Calculated properties

scalar-relativistic r²SCAN predicts that an isolated pair of neutral Cu and La atoms (lowest electronic state found) has an energy of the next electron configuration found above the lowest (0.3 Å apart) of 0.75 eV, an energy of the next electron configuration found above the lowest (0.35 Å apart) of 0.80 eV, an energy of the next electron configuration found above the lowest (0.4 Å apart) of 0.72 eV, an energy of the next electron configuration found above the lowest (0.5 Å apart) of 0.22 eV, an energy of the next electron configuration found above the lowest (0.7 Å apart) of 0.12 eV and an energy of the next electron configuration found above the lowest (0.8 Å apart) of 0.05 eV.
r²SCAN ΔSCF on r²SCAN+rVV10 geometries predicts that a C atom (in C6H6N; bonded to N and 2 C) of the adsorbed product of the step NH2* + aniline → NHPh* + NH3 on GaN(10-10), with one NH2 on each top Ga and one H on each top N (coverage 1.01 per nm²) (remark: not checked against measurements; the product may have lower forms) has a core-level C 1s binding-energy shift (relative to C bonded to N and 2 C in gaseous aniline) of -1.78 eV, an initial-state part of the C 1s shift (relative to C bonded to N and 2 C in gaseous aniline) of -0.43 eV and a final-state (screening) part of the C 1s shift (relative to C bonded to N and 2 C in gaseous aniline) of -1.35 eV.
r2SCAN predicts that interstitial O in amorphous Ga2O3 (charge 0, as a peroxide ion, with O bonded to Ga at 1.88 Å, Ga at 2.15 Å, and O bonded to Ga at 1.98 Å, Ga at 2.08 Å) (remark: a learned potential made the glass) has a O-O bond length of 1.459 Å, a highest harmonic wavenumber of the defect's atoms, with the host held of 922 cm-1 and a mean Bader charge of that O of -0.70 e.
LDA predicts that TiO₂ in its rutile form ((100) film at +0.5% biaxial strain, space group Pnnm, the ideal rutile cell's axes) (remark: not checked against measurements; undoped rutile TiO2 comes out much too soft) has an ionic polarization from formal charges of 0.0 μC/cm².
ωB97M-V/SMD//B3LYP-D4 with no outer waters predicts that Zn(C₂H₇NO)₂(H₂O)₂²⁺ (aq) (octahedral, singlet, ligand bound by 2 alcohol OH and 2 amine N, protonated at coordinated alcohol O ×2; ligand, in any protonation state: ethanolamine) has a lowest Wiberg bond order from Zn to the ligand's amine N of 0.16, a highest Wiberg bond order from Zn to the ligand's amine N of 0.17, a lowest Wiberg bond order from Zn to the ligand's alcohol OH of 0.08, a highest Wiberg bond order from Zn to the ligand's alcohol OH of 0.09 and a Wiberg bond order from Zn to water of 0.10.
rev-vdW-DF2 gives an ordered monolayer of the thiol C10H5F17S (R-SH → RS* + ½ H2, R = 1H,1H,2H,2H-perfluorodecyl) on bare Au(111) (2.29 molecules per nm², 1 per cell) (remark: without the metal adatoms that real thiolates bind; without the herringbone reconstruction) a number of gauche bonds in the tails of 0 per cell, a mean number of bonds to the surface of 2 per molecule and a mean bond length from the molecule's S to the surface's Au of 2.47 Å.
r2SCAN predicts that a Ga atom (bonded to 5 O; 3.30 Å from the defect) at interstitial H (charge -1; as H on metal; nearest metals Zn at 1.6 Å, In at 2.2 Å, Ga at 2.2 Å, Ga at 3.3 Å and Zn at 3.6 Å) in amorphous In-Ga-Zn oxide (In:Ga:Zn = 1:2:1) (remark: not checked against measurements; a learned potential made the glass; usually not the lowest form at this charge; includes a lasting rearrangement of the glass; without the cell's charged background, about 0.2 eV higher per unit of positive charge; with the core hole its sign may differ) has an initial-state Ga 1s binding-energy shift (relative to its element's mean in the defect-free film) of 0.55 eV and an initial-state Ga 1s binding-energy shift (relative to the same atom without the defect) of 0.28 eV.
r²SCAN-D4//ωB97X-D3(BJ) gives the gas-phase dissociation SnCl2(NCMe) → SnCl2 + MeCN (NCMe: acetonitrile) (remark: not checked against measurements) a bond dissociation energy at 0 K of 0.63 eV.